First-principles data

Compound, Case, Theory, Remark, Switching barrier [meV per 8-atom cell]
monolayer NbOI2 in the NbOI2-type structure, uniform polarization reversal at fixed lattice, r2SCAN+rVV10, not checked against measurements, 11.22
single layer of NbOI2-type NbOCl2, "biaxial strain ε = +1%, uniform polarization switching, fixed cell", DFT-PBEsol, not checked against measurements, 43.04